SrBe2As2 (P-3m1) by r²SCAN shifted to the HSE06 gap -> ordinary refractive index at 589 nm 3.36, refractive index along the c axis at 589 nm 3.90
LiErSe2 (R-3m) by r²SCAN shifted to the HSE06 gap -> ordinary refractive index at 589 nm 2.65, refractive index along the c axis at 589 nm 2.50
ordered Cd0.5Zn0.5Cl2 (C2/m) by r²SCAN+rVV10 shifted to the HSE06 gap -> refractive index at 589 nm normal to the bc plane 1.86, index of refraction along b at a wavelength of 589 nm 1.91, refractive index along the c axis at 589 nm 1.92
Na2MnHf2Se6 (C2/m) by r²SCAN+rVV10 shifted to the HSE06 gap -> refractive index at 589 nm normal to the ab plane 2.61, a-axis refractive index at 589 nm 3.21, index of refraction along b at a wavelength of 589 nm 3.33
Pr2Ta2O7Cl2 (C2/m) by r²SCAN shifted to the HSE06 gap -> refractive index approximately perpendicular to (001) at a wavelength of 589 nm 2.11, principal refractive index at 589 nm (7° from a) 2.12, index of refraction along b at a wavelength of 589 nm 2.14
Rb3ThCl7 (Cm) by r²SCAN+rVV10 shifted to the HSE06 gap -> principal refractive index at 589 nm (9° from a) 1.63, refractive index approximately perpendicular to (001) at a wavelength of 589 nm 1.64, index of refraction along b at a wavelength of 589 nm 1.65
Ag2PdBr4 (Cmce) by r²SCAN+rVV10 shifted to the HSE06 gap -> a-axis refractive index at 589 nm 2.68, index of refraction along b at a wavelength of 589 nm 2.93, refractive index along the c axis at 589 nm 3.01
BaIr4S8 (C2/m) by r²SCAN shifted to the HSE06 gap -> index of refraction at 589 nm for light polarized 12° from the c-axis 3.79, index of refraction along b at a wavelength of 589 nm 3.96, principal refractive index at 589 nm (50° from a) 3.98
K2TlPu3O12 (R-3m) by r²SCAN shifted to the HSE06 gap -> ordinary refractive index at 589 nm 2.71, refractive index along the c axis at 589 nm 2.24
ReO2Cl3 (Pnnm) by r²SCAN+rVV10 shifted to the HSE06 gap -> a-axis refractive index at 589 nm 2.47, index of refraction along b at a wavelength of 589 nm 2.19, refractive index along the c axis at 589 nm 2.26
C20H18N2O2S2 (P-1) by r²SCAN+rVV10 shifted to the HSE06 gap -> principal refractive index at 589 nm (45° from a) 2.10, principal refractive index at 589 nm (46° from a) 2.15, index of refraction at 589 nm for light polarized 36° from the c-axis 2.80
CsHSeO4 (cesium hydrogen selenate) (P2_1/c) by r²SCAN shifted to the HSE06 gap -> index of refraction at 589 nm for light polarized 49° from the c-axis 1.59, index of refraction along b at a wavelength of 589 nm 1.63, principal refractive index at 589 nm (27° from a) 1.63
C14H11IN2S (P-1) by r²SCAN+rVV10 shifted to the HSE06 gap -> principal refractive index at 589 nm (19° from a) 1.65, refractive index for 589 nm light polarised at an angle of 39° to the b-axis 2.04, index of refraction at 589 nm for light polarized 31° from the c-axis 2.32
ZnNiP2O7 (P-1) by r²SCAN+U shifted to the HSE06 gap -> index of refraction at 589 nm for light polarized 5° from the c-axis 1.72, principal refractive index at 589 nm (12° from a) 1.75, refractive index for 589 nm light polarised at an angle of 26° to the b-axis 1.75
KCaAs (P4/nmm) by r²SCAN+rVV10 shifted to the HSE06 gap -> ordinary refractive index at 589 nm 2.71, refractive index along the c axis at 589 nm 2.65
K4TlCl5 (I4/m) by r²SCAN+rVV10 shifted to the HSE06 gap -> ordinary refractive index at 589 nm 1.69, refractive index along the c axis at 589 nm 1.72
NaCa3RuO6 (R-3c) by r²SCAN shifted to the HSE06 gap -> ordinary refractive index at 589 nm 2.31, refractive index along the c axis at 589 nm 2.25
Rb4CuZn3F12 (I4/mmm) by r²SCAN shifted to the HSE06 gap -> ordinary refractive index at 589 nm 1.50, refractive index along the c axis at 589 nm 1.52
TlCeSe2 (R-3m) by r²SCAN+rVV10 shifted to the HSE06 gap -> ordinary refractive index at 589 nm 2.73, refractive index along the c axis at 589 nm 2.70
Na2NbF6 (P4_2/mnm) by r²SCAN shifted to the HSE06 gap -> ordinary refractive index at 589 nm 1.45, refractive index along the c axis at 589 nm 1.47
C14H8Br2S2 (C2/c) by r²SCAN+rVV10 shifted to the HSE06 gap -> index of refraction along b at a wavelength of 589 nm 1.78, index of refraction at 589 nm for light polarized 35° from the c-axis 2.06, principal refractive index at 589 nm (48° from a) 2.21
Pb2YTaO6 (C2/m) by r²SCAN shifted to the HSE06 gap+SOC -> index of refraction along b at a wavelength of 589 nm 2.48, refractive index approximately perpendicular to (001) at a wavelength of 589 nm 2.48, principal refractive index at 589 nm (8° from a) 2.53
ordered ZnBr1.5Cl0.5 (Pmm2) by r²SCAN+rVV10 shifted to the HSE06 gap -> a-axis refractive index at 589 nm 1.89, index of refraction along b at a wavelength of 589 nm 1.92, refractive index along the c axis at 589 nm 1.91
Fr2PdS2 (Immm) by r²SCAN+rVV10 shifted to the HSE06 gap -> a-axis refractive index at 589 nm 2.96, index of refraction along b at a wavelength of 589 nm 2.46, refractive index along the c axis at 589 nm 2.19